Zr2GaSb3 (P-4m2, No. 115) by r²SCAN+rVV10 => E_f -0.7 eV/atom
Y5ZrN6 (C2/m, No. 12), (131) surface plane by r²SCAN => workfunction 1.9 eV
AlZr4Se8 (F-43m, No. 216) by r²SCAN => E_f -1.4 eV/atom
NdB6 (Pm-3m) by r²SCAN => bulk elastic modulus 182 GPa [measured: bulk modulus = 205 GPa (200 K, from elastic constants)]
Sr2Mn(PO4)(P2O7) (P21/c, No. 14) by r²SCAN+U => E_f -2.9 eV/atom
NiAs-type VP, (10-12) surface plane by GGA-PBEsol => workfunction 4.5 eV
Y4BBr5 (C2/m, No. 12) by r²SCAN => elongation of the Wulff shape 2.88, Wulff shape flatness 1.594, area fraction of the dominant facet family in the Wulff shape 54 %, area-weighted mean surface energy from the Wulff construction 0.22 J m⁻², formation energy of a 5 nm nanoparticle -1.582 eV/atom, equilibrium morphology sphericity 0.69
Sc3AgN (C2/c, No. 15), neutral N monovacancy, μ_N at the N-rich limit by r²SCAN => formation energy E_f 4.5 eV
Sc7V9O24 (P1, No. 1), (11-3) surface plane by r²SCAN+U => H adsorption energy at an anion site -0.24 eV
NiAs-type PtBi (P63/mmc, No. 194), (20-21) surface plane by r²SCAN+rVV10 => specific surface energy 1.0 J m⁻²
Nd3Ir (Pnma) by r²SCAN (remark: 4f moments left out; the magnetic order is undecided) => maximum local moment m_max 0.04 μB, magnetization 0.04 T, Fermi-level spin polarization magnitude 6 %
Ti4ON (I41md, No. 109), (101) surface plane by r²SCAN (remark: on the Ti3O side of (101), next to Ti) => dissociation barrier of adsorbed H2 (r2SCAN) 0.07 eV, r2SCAN dissociative adsorption energy of H2 (adjacent fragments) -2.34 eV, H2 dissociation TS energy (r2SCAN) -0.25 eV
Ba2Sc2O5 (Ima2, No. 46) by derived from a search for surface states (r²SCAN) => fraction of the bulk semilocal band gap retained at the surface 74 %
PbUO4 (Pbcm, No. 57) by HSE => E_f -2.6 eV/atom
CsBiF6 (R-3, No. 148) by r²SCAN => modulus of elasticity in shear 7 GPa, elastic modulus (E) 17 GPa
BaCuN (C2/c, No. 15) by r²SCAN => E_f -0.5 eV/atom
ordered Tl3Te1.5S0.5 (P21/c, No. 14) by r²SCAN => crystal density 7.08 g/cm3, energy above the convex hull of competing phases 99 meV atom⁻¹, cohesive energy (E_coh) 2.48 eV/atom
A15 Nb3Al, (100) surface plane by r²SCAN+rVV10 => specific surface energy 2.5 J m⁻²
Zr2NiP (P21/m, No. 11) by r²SCAN => modulus of elasticity in shear 91 GPa, elastic modulus (E) 230 GPa
AgAl3As2Te2 (P-4m2), (001) surface by r²SCAN (remark: on (001), nearest to Ag and Te) => r2SCAN dissociative adsorption energy of H2 (adjacent fragments) 1.58 eV
Cu5Cr2O10 (P-1), (001) surface by r²SCAN+U+rVV10 => specific surface energy 0.5 J m⁻²
CsGdHgTe3 (Cmcm, No. 63) by HSE => calculated minimum vertical gap between the valence and conduction bands 1.74 eV
Cu2SnSeS2 (Cmc21, No. 36) by r²SCAN => crystal density 5.12 g/cm3, energy above the convex hull of competing phases 31 meV atom⁻¹, cohesive energy (E_coh) 3.63 eV/atom
CdAlSbS (R3m, No. 160), (11-20) surface plane by PET-MAD, on structures that it relaxed and DFT didn't (remark: on (11−20), O next to Al, H to Sb) => dissociation barrier of adsorbed H2O (MLIP, on MLIP-relaxed structures) 0.63 eV, ETS for H2O dissociation (relaxed and evaluated with an ML potential) -0.44 eV, co-adsorption energy of neighbouring H2O fragments from a machine-learning interatomic potential at its own optimised geometries -1.08 eV